Computed values

crystal  space group  system  functional  remark  result
intermetallic TiAl  P4/mmm, No. 123  disorder due to antisite defects, long-range order parameter 0.49, where 1 is ordered and 0 random  LDA on PBEsol geometries  -  density of states at the Fermi level 0.92 states/(eV atom); total energy per atom referenced to the perfect lattice 0.117 eV per atom
Ti5Si3  P63/mcm  antisite disorder, long-range order parameter 0.76, where 1 is ordered and 0 random  r2SCAN on PBEsol geometries  -  density of states at the Fermi level 0.71 states/(eV atom); total energy per atom referenced to the perfect lattice 0.247 eV per atom
cobalt silicide CoSi2  Fm-3m, No. 225  silicon atoms randomly occupying cobalt lattice sites, 2.9 per 100 lattice sites, or 9% of the Co sites  r2SCAN on PBEsol geometries  -  density of states at the Fermi level 0.25 states/(eV atom)
Os  P63/mmc  free-standing 3.09 nm thick (10-10) film, 26 atomic layers, both faces Os-terminated and cut 0.79 Å above the next layer  RPBE on rescaled r2SCAN geometries  functionals differ widely on its moments  density of states at the Fermi level 0.743 states/(eV atom)
intermetallic Al3Sc  Pm-3m, No. 221  scandium atoms randomly occupying aluminum lattice sites, 5.8 per 100 lattice sites, or 8% of the Al sites  LDA on PBEsol geometries  -  density of states at the Fermi level 0.49 states/(eV atom)
tungsten carbide WC  P-6m2, No. 187  randomly distributed C vacancies, 11.8 per 100 lattice sites, or 24% of the C sites  LDA on PBEsol geometries  -  density of states at the Fermi level 0.39 states/(eV atom)
intermetallic PtAl  P2_13, No. 198  freestanding 0.69 nm (110) film, 12 atomic layers, both faces Al-terminated and cut 0.65 Å above the next Al/Pt layer  PBEsol + non-self-consistent spin-orbit coupling on rescaled r2SCAN geometries  -  density of states at the Fermi level 0.530 states/(eV atom)
intermetallic Al5Mo  R-3c, No. 167  disorder due to antisite defects, long-range order parameter -0.01, where 1 is ordered and 0 random  PBEsol  a cell changed shape, which a film might not allow  density of states at the Fermi level 0.48 states/(eV atom); total energy per atom referenced to the perfect lattice 0.156 eV per atom
intermetallic CuAl2  I4/mcm, No. 140  freestanding 0.37 nm (101) film, 6 atomic layers, both faces Al-terminated and cut 0.34 Å above the next Cu layer  RPBE on rescaled r2SCAN geometries  -  density of states at the Fermi level 0.548 states/(eV atom)
Ni2Si  Pnma  free-standing 0.35 nm thick (001) film, 6 atomic layers, both faces Ni-terminated and cut 0.64 Å above the next Si layer  r²SCAN  -  density of states at the Fermi level 0.517 states/(eV atom)
Cu  Fm-3m, No. 225  freestanding 1.24 nm (111) film, 6 atomic layers, with 9 N atoms/nm² adsorbed in an ordered layer on the top face  r²SCAN  the adsorbed layer is unstable against desorbing as molecules  DOS at EF per conductor atom 0.354 states/(eV atom)
platinum silicide Pt2Si  I4/mmm, No. 139  silicon atoms randomly occupying platinum lattice sites, 6.1 per 100 lattice sites, or 9% of the Pt sites  PBEsol  even the perfect host changes shape in PBEsol, so it may not keep this structure; many defects may have changed form on relaxing; a cell changed shape, which a film might not allow  density of states at the Fermi level 0.35 states/(eV atom)
intermetallic IrAl  Pm-3m, No. 221  freestanding 3.03 nm (111) film, 35 atomic layers, both faces Al-terminated  RPBE on rescaled r2SCAN geometries  -  density of states at the Fermi level 0.189 states/(eV atom)
intermetallic NiAl  Pm-3m, No. 221  freestanding 1.86 nm (100) film, 13 atomic layers, both faces Al-terminated  PBEsol on rescaled r2SCAN geometries  -  density of states at the Fermi level 0.504 states/(eV atom)
rhodium silicide RhSi  Pnma, No. 62  free-standing [100] NW (diameter 0.43 nm), 6 atoms per repeat, as Rh3Si3  PBEsol on rescaled r2SCAN geometries  partly reconstructed from the ideal cut  density of states at the Fermi level 0.287 states/(eV atom)
Ir  Fm-3m, No. 225  freestanding 4 nm (111) film, 18 atomic layers  r²SCAN  a lower magnetic state may have been missed  density of states at the Fermi level 0.970 states/(eV atom)
Al  Fm-3m  free-standing 1.58 nm diameter [111] nanowire, 85 atoms per repeat  r²SCAN  -  density of states at the Fermi level 0.418 states/(eV atom)
intermetallic Al3Ti  I4/mmm, No. 139  randomly distributed Al vacancies, D022 structure, 3.1 per 100 lattice sites, or 4% of the Al sites  LDA on PBEsol geometries  -  density of states at the Fermi level 0.55 states/(eV atom)
Ru  P6_3/mmc, No. 194  freestanding 1.88 nm (10-10) film, 16 atomic layers, both faces Ru-terminated and cut 0.78 Å above the next layer  PBEsol on rescaled r2SCAN geometries  functionals differ widely on its moments  density of states at the Fermi level 1.04 states/(eV atom)
titanium nitride TiN  Fm-3m, No. 225  freestanding 1.8 nm (110) film, 12 atomic layers  PBEsol on rescaled r2SCAN geometries  functionals differ widely on its moments  density of states at the Fermi level 0.462 states/(eV atom)
intermetallic RuAl  Pm-3m, No. 221  freestanding 1.48 nm (110) film, 7 atomic layers  PBEsol + non-self-consistent spin-orbit coupling on rescaled r2SCAN geometries  functionals differ widely on its moments  density of states at the Fermi level 0.794 states/(eV atom)
intermetallic Al5W  P6_322, No. 182  disorder due to antisite defects, long-range order parameter -0.01, where 1 is ordered and 0 random  r2SCAN on PBEsol geometries  a cell changed shape, which a film might not allow  density of states at the Fermi level 0.41 states/(eV atom); total energy per atom referenced to the perfect lattice 0.168 eV per atom
rhodium silicide Rh2Si  Pnma, No. 62  randomly distributed Rh vacancies, 6.2 per 100 lattice sites, or 9% of the Rh sites  r2SCAN on PBEsol geometries  the perfect host distorts too  density of states at the Fermi level 0.60 states/(eV atom)
W  Im-3m  randomly placed interstitial H atoms, 3.0 per 100 lattice sites  PBEsol  -  density of states at the Fermi level 0.48 states/(eV atom)
Pd2Si  P-62m  free-standing 0.55 nm thick (0001) film, 3 atomic layers, both faces Pd/Si-terminated and cut 1.75 Å above the next Pd/Si layer  PBEsol on rescaled r2SCAN geometries  -  density of states at the Fermi level 0.792 states/(eV atom)
Al3Hf  I4/mmm  randomly placed Hf vacancies, D022 structure, 6.2 per 100 lattice sites, or 25% of the Hf sites  LDA on PBEsol geometries  -  density of states at the Fermi level 0.38 states/(eV atom)
molybdenum silicide MoSi2  I4/mmm, No. 139  freestanding 0.68 nm (110) film, 3 atomic layers, with 5.6 F atoms/nm² adsorbed in an ordered layer on the top face  r²SCAN  -  DOS at EF per conductor atom 0.473 states/(eV atom)
TaN  P-6m2  free-standing 0.61 nm diameter [2-1-10] nanowire, 8 atoms per repeat, as Ta4N4  PBEsol on rescaled r2SCAN geometries  -  density of states at the Fermi level 0.438 states/(eV atom)
NiSi  Pnma  free-standing 1.19 nm diameter [100] nanowire, 48 atoms per repeat, as Ni24Si24  PBEsol on rescaled r2SCAN geometries  -  density of states at the Fermi level 0.453 states/(eV atom)
nickel silicide NiSi2  Fm-3m, No. 225  N atoms randomly occupying interstitial sites, 12.1 per 100 lattice sites  r2SCAN on PBEsol geometries  not fully relaxed  density of states at the Fermi level 0.21 states/(eV atom)
niobium silicide NbSi2  P6_222, No. 180  silicon atoms randomly occupying niobium lattice sites, 3.2 per 100 lattice sites, or 10% of the Nb sites  r2SCAN on PBEsol geometries  many defects may have changed form on relaxing  density of states at the Fermi level 0.31 states/(eV atom)
hafnium silicide HfSi2  Cmcm, No. 63  silicon atoms randomly occupying hafnium lattice sites, 5.9 per 100 lattice sites, or 18% of the Hf sites  PBEsol  many defects may have changed form on relaxing  density of states at the Fermi level 0.23 states/(eV atom)